Computed values

1. BC8 Si: DFT-LDA (remark: without LO-TO splitting) highest phonon wavenumber at q = 0 (without LO–TO splitting) 461 cm^-1; vs experimental value: Si (diamond, Fd-3m): highest zone-centre phonon = 520.2 cm⁻¹ (single crystal, 298 K, Raman scattering)
2. Al3PAs2 in I-4m2: optB88-vdW hole eff. mass (directional harmonic avg.) 0.276 m0, arithmetic mean of the Voigt and Reuss shear moduli 44.34 GPa, polycrystalline Young's modulus (Hill) 110.5 GPa, C11 140.1 GPa, C12 25.32 GPa
3. Ga6P5As in Pmm2, +1.6% biaxial strain in the (100) plane, other dimensions held: DFT (PBE) strain energy per atom 5.601 meV/atom, ⟨σ∥⟩ (tension positive) 2.734 GPa
4. hexagonal Ti₃B₂Si in P6₃/mmc, +1.6% biaxial strain in the (0001) plane: r2SCAN meta-GGA near-Fermi-level density of states (DOS, window half-width ≈ 0.4 eV) 0.556 states/eV per atom